First-principles data

cubic AgAl4Ni7Ti4 (space group P-43m) by SevenNet-0 (machine-learned potential) => V/N 13.2 A^3/atom